## Ga4I7 (R-3m, #166)
PET-OMAD-S (machine-learned potential) results
formation energy: -0.46 eV/atom

## MoGePt (I4mm, #107)
MACE-MPA-0 (machine-learned potential) results
remark: doubtful: it relaxed to a cell whose proportions differ from the given one's by over 8%
lowest optical phonon at the zone centre (negative if imaginary): 72.65 cm⁻¹

## AgFeNiAl (F-43m, #216)
LDA results
mean Fermi velocity: 2.935 10⁵ m/s
largest spin moment on one atom: 2.696 μB

## In2GaAl3As6 (Cm, #8), (010)-plane biaxial strain: +1%
PBE results
mean electron effective mass: 0.04 m_e

## ordered Cd0.5Zn0.5Sc2O4 (F-43m, #216), pressurized to 20 GPa
PBEsol results
mean electron effective mass: 0.43 m_e

## MgSc2Si2O8 (P-3c1, #165)
MACE-MPA-0 (machine-learned potential) results
elastic constant C44: 24.11 GPa
Poisson's ratio (Hill average): 0.368
longitudinal speed of sound in a polycrystal: 6.817 km/s
transverse speed of sound in a polycrystal: 3.117 km/s
elastic Debye temperature: 440.6 K

## CuPt-ordered GaAs0.5Sb0.5
PBE results
lattice constant a: 4.236 Å
lattice constant c: 20.76 Å
density: 5.191 g/cm³
mean distance to the nearest neighbour: 2.543 Å
shortest distance from Ga to its first shell of neighbours: 2.488 Å
longest distance from Ga to its first shell of neighbours: 2.690 Å

## MgGeN2 (magnesium germanium nitride) (R3m, #160), (0001)-plane biaxial strain: +0.75%
PBEsol results
remark: without LO-TO splitting
highest zone-center phonon frequency: 812 cm-1

## SnZnTe2 (R-3m, #166), pressurized to 3 GPa
PBEsol results
volume: 25.2 Å³/atom

## rock-salt TiN (Fm-3m), +1.6% uniaxial strain along [001]
PBE results
density of states within about 0.2 eV of the Fermi level: 0.431 states/eV per atom
mean Fermi velocity: 6.928 10⁵ m/s
energy relative to the unstrained cell: 4.029 meV/atom
uniaxial stress, positive in tension: 8.029 GPa

## TiFeCoCu (P4mm, #99)
r2SCAN results
remark: doubtful
density of states within about 0.2 eV of the Fermi level: 0.675 states/eV per atom
mean Fermi velocity: 2.459 10⁵ m/s
spin polarisation near the Fermi level: -40.38 %
largest spin moment on one atom: 2.438 μB

## defect pyrochlore CsW2O6, (001)-plane biaxial strain: -1.5%
PBEsol results
density of states within about 0.4 eV of the Fermi level: 0.502 states/eV per atom
energy relative to the unstrained cell: 5.851 meV/atom
mean in-plane stress, positive in tension: -3.887 GPa